First-principles data

Mo (110), bare, reaction [S]* + MoO2Cl2 → Cl* + [S]MoO2Cl* at a full inhibitor layer of hexanethiol (bound by HexSH → C6H13* + S* + ½ H2; 2.6 per nm²), surface cell area 1.54 nm², p = 10 Pa; transition-state theory on rev-vdW-DF2//r²SCAN+rVV10 (remark: not checked against measurements; from a constrained structure, not a true saddle; with estimated vibrations); log10 of the first-order rate constant for reaction of the adsorbed species, in s⁻¹, at 400 °C: 9.9
bare W(110), reaction Ru(tmm)(CO)3 → Ru(tmm)(CO)3* (between the inhibitors; Ru(tmm)(CO)3 = tricarbonyl(trimethylenemethane)ruthenium) at a full inhibitor layer of (dimethylamino)trimethylsilane (bound by SiMe3(NMe2) → SiC5H14N* + ½ H2; 2.0 per nm²), 1.48 nm² cell, gas at 10 Pa; transition-state theory on optB88-vdW//r²SCAN+rVV10 (remark: not checked against measurements; from a constrained structure, not a true saddle; the top may be a constrained point on the way into the layer; with estimated vibrations); log10 of the first-order rate constant for reaction of the adsorbed species, in s⁻¹, at 250 °C: -5.0
amorphous SiO2 film surface with an areal OH density of 4.1/nm², reaction O-H* + RuCp2 → O-Ru(C5H5)* + CpH (RuCp2 = bis(cyclopentadienyl)ruthenium) at a full inhibitor layer of butylphosphonic acid (bound by BuPO3H2 + OH* → PC4H10O3* + H2O; 3.4 per nm²), less one molecule per cell,, surface cell area 1.45 nm², p = 10 Pa; transition-state theory on HSE06-D3(BJ)//r²SCAN+rVV10 (remark: not checked against measurements; an unconfirmed saddle; one patch of a glass that a learned potential made; the slab has a lower form; with estimated vibrations); log10 of the first-order rate constant for reaction of the adsorbed species, in s⁻¹, at 250 °C: -12.7
Ru (0001), bare, reaction [C2H3O2]* + Ru(chd)(CO)3 → [C2H3O2]Ru(chd)(CO)2* + CO (Ru(chd)(CO)3 = tricarbonyl(1,3-cyclohexadiene)ruthenium) at a full inhibitor layer of acetic acid (bound by AcOH → C2H3O2* + ½ H2; 7.6 per nm²), less one molecule per cell,, surface cell area 1.57 nm², p = 10 Pa; transition-state theory on optB88-vdW//r²SCAN+rVV10 (remark: not checked against measurements; from a constrained structure, not a true saddle; with estimated vibrations); log10 of the first-order rate constant for reaction of the adsorbed species, in s⁻¹, at 250 °C: -11.2
amorphous HfO2 film surface with an areal OH density of 6.7/nm², reaction Si(nBu)(OH)3 → Si(nBu)(OH)2* + OH* (Si(nBu)(OH)3 = butyltrihydroxysilane), surface cell area 1.19 nm², p = 10 Pa; transition-state theory on ωB97M-V//r²SCAN+rVV10 (remark: r2SCAN+rVV10 missed its lab check on sticking probabilities; one patch of a glass that a learned potential made; other bonds change too; with estimated vibrations); log10 of the first-order rate constant for reaction of the adsorbed species, in s⁻¹, at 250 °C: 5.8
amorphous Ta2O5 film surface with an areal OH density of 4.7/nm², reaction O-H* + Ru(tmm)(CO)3 → O-Ru(CO)3(tmm·H)* (Ru(tmm)(CO)3 = tricarbonyl(trimethylenemethane)ruthenium) at a full inhibitor layer of bis(dimethylamino)dimethylsilane (bound by SiMe2(NMe2)2 + H* → SiC4H12N* + C2H7N; 3.1 per nm²), surface cell area 1.27 nm², p = 10 Pa; transition-state theory on optB88-vdW//r²SCAN+rVV10 (remark: not checked against measurements; an upper limit; from a constrained structure, not a true saddle; one patch of a glass that a learned potential made; the slab has a lower form; the true top may be higher; with estimated vibrations); log10 of the first-order rate constant for reaction of the adsorbed species, in s⁻¹, at 250 °C: -11.0
Co native oxide surface model: wurtzite CoO(0001), 5.7 OH/nm², all bridging, reaction Ru(tmm)(CO)3 → Ru(tmm)(CO)2* + CO (Ru(tmm)(CO)3 = tricarbonyl(trimethylenemethane)ruthenium), surface cell area 1.40 nm², p = 10 Pa; transition-state theory on HSE06-D3(BJ)//r²SCAN+rVV10 (remark: r2SCAN+rVV10 missed its lab check on sticking probabilities; a lower path may exist); log10 of the first-order rate constant for reaction of the adsorbed species, in s⁻¹, at 250 °C: -5.0
amorphous Al2O3 film surface with an areal OH density of 7.2/nm², reaction [C2H5S]* + MoO2Cl2 → Cl* + [C2H5S]MoO2Cl at a full inhibitor layer of ethanethiol (bound by EtSH + OH* → C2H5S* + H2O; 4.5 per nm²), less one molecule per cell,, surface cell area 1.11 nm², p = 10 Pa; transition-state theory on rev-vdW-DF2//r²SCAN+rVV10 (remark: not checked against measurements; one patch of a glass that a learned potential made; the slab has a lower form; with estimated vibrations); log10 of the first-order rate constant for reaction of the adsorbed species, in s⁻¹, at 400 °C: 7.7
amorphous TiO2 film surface with an areal OH density of 4.1/nm², reaction O-[C6H11]* + Ru(EtCp)2 → O-Ru(EtCp)* + [C6H11]EtCp (Ru(EtCp)2 = bis(ethylcyclopentadienyl)ruthenium) at a full inhibitor layer of 3-hexyne (bound by hexyne + H* → C6H11*; 2.7 per nm²), less one molecule per cell,, surface cell area 1.46 nm², p = 10 Pa; transition-state theory on rev-vdW-DF2//r²SCAN+rVV10 (remark: not checked against measurements; an unconfirmed saddle; one patch of a glass that a learned potential made; with estimated vibrations); log10 of the first-order rate constant for reaction of the adsorbed species, in s⁻¹, at 250 °C: -8.3
amorphous Si3N4 with 4.3 NH2 and 4.3 NH per nm², reaction [C2H3O2]* + Ru(EtCp)(dmpd) → dmpd* + [C2H3O2]Ru(EtCp) (Ru(EtCp)(dmpd) = (2,4-dimethylpentadienyl)(ethylcyclopentadienyl)ruthenium) at a full inhibitor layer of acetic acid (bound by AcOH + NH2* → C2H3O2* + NH3; 4.3 per nm²), less one molecule per cell,, 1.16 nm² cell, gas at 10 Pa; transition-state theory on optB88-vdW//r²SCAN+rVV10 (remark: not checked against measurements; from a constrained structure, not a true saddle; its edge-sharing tetrahedra may be unusually reactive; one patch of a glass that a learned potential made; the slab has a lower form; with estimated vibrations); log10 of the first-order rate constant for reaction of the adsorbed species, in s⁻¹, at 250 °C: -32.7
hydroxylated (-111) surface of monoclinic ZrO2, with 4.5 bridging OH groups per nm², reaction MoO2Cl2 → MoO2Cl* + Cl*, surface cell area 1.33 nm², p = 10 Pa; transition-state theory on HSE06-D3(BJ)//r²SCAN+rVV10 (remark: r2SCAN+rVV10 missed its lab check on sticking probabilities; includes a rearrangement of the surface; other bonds change too; with estimated vibrations); log10 of the first-order rate constant for reaction of the adsorbed species, in s⁻¹, at 250 °C: 7.8
(0001) face of AlN with NH2 on three quarters of the surface aluminum atoms and NH3 on the remainder, after MoO2Cl2 converts one N-H* site to N-MoO2Cl* with loss of HCl, reaction MoO2Cl* + H2 → MoHOCl(OH)*, surface cell area 1.00 nm², p = 10 Pa; transition-state theory on HSE06-D3(BJ)//r²SCAN+rVV10 (remark: not checked against measurements; the polar slab has an unscreened field; the precursor's own reaction is doubtful; the reference surface relaxed to a lower form; with estimated vibrations); log10 of the first-order rate constant for reaction of the adsorbed species, in s⁻¹, at 250 °C: -6.0
pristine (100) surface of TiN, reaction SiMe3(NEt2) → SiMe3* + NEt2* (SiMe3(NEt2) = (diethylamino)trimethylsilane), surface cell area 1.16 nm², p = 10 Pa; transition-state theory on optB88-vdW//r²SCAN+rVV10 (remark: r2SCAN+rVV10 missed its lab check on sticking probabilities; with estimated vibrations); log10 of the first-order rate constant for reaction of the adsorbed species, in s⁻¹, at 250 °C: -1.4
Co (0001), bare, reaction MoO2Cl2 → MoO2Cl* + Cl* at a full inhibitor layer of aniline (bound by aniline → C6H6N* + ½ H2; 2.0 per nm²), less one molecule per cell,, surface cell area 1.47 nm², p = 10 Pa; transition-state theory on rev-vdW-DF2//r²SCAN+rVV10 (remark: not checked against measurements; from a constrained structure, not a true saddle; with estimated vibrations); log10 of the first-order rate constant for reaction of the adsorbed species, in s⁻¹, at 400 °C: 10.6
Cu2O(100) with 5.6 bridging OH per 100 Å² (model for the native oxide on copper), reaction Hf(NMe2)4 → Hf(NMe2)3* + NMe2* (Hf(NMe2)4 = tetrakis(dimethylamido)hafnium) at a full inhibitor layer of butylphosphonic acid (bound by BuPO3H2 + OH* → PC4H10O3* + H2O; 5.6 per nm²), surface cell area 1.43 nm², p = 10 Pa; transition-state theory on optB88-vdW//r²SCAN+rVV10 (remark: not checked against measurements; a surface atom is drawn up, over an unknown barrier; an inhibitor lifts off the surface, over an unknown barrier; from a constrained structure, not a true saddle; includes a rearrangement of the surface; its electronic state is in doubt; with estimated vibrations); log10 of the first-order rate constant for reaction of the adsorbed species, in s⁻¹, at 250 °C: -48.0
Si(100)-(2×1), with one OH and one H on each dimer, and every OH on the same side of the row, reaction Si-H* + Ru(EtCp)2 → Si-Ru(EtCp)* + EtCpH (Ru(EtCp)2 = bis(ethylcyclopentadienyl)ruthenium) at a full inhibitor layer of (dimethylamino)trimethylsilane (bound by SiMe3(NMe2) + H* → SiC3H9* + C2H7N; 3.4 per nm²), 1.18 nm² cell, gas at 10 Pa; transition-state theory on rev-vdW-DF2//r²SCAN+rVV10 (remark: not checked against measurements; crowded by its periodic images; from a constrained structure, not a true saddle; with estimated vibrations); log10 of the first-order rate constant for reaction of the adsorbed species, in s⁻¹, at 250 °C: -63.0
Cu (111), bare, reaction MoCl5 → MoCl4* + Cl* at a full inhibitor layer of ethanol (bound by EtOH → C2H5O* + ½ H2; 4.7 per nm²), surface cell area 1.48 nm², p = 10 Pa; transition-state theory on rev-vdW-DF2//r²SCAN+rVV10 (remark: not checked against measurements; an unconfirmed saddle; the inhibitors move aside, over an unknown barrier; with estimated vibrations); log10 of the first-order rate constant for reaction of the adsorbed species, in s⁻¹, at 400 °C: 9.8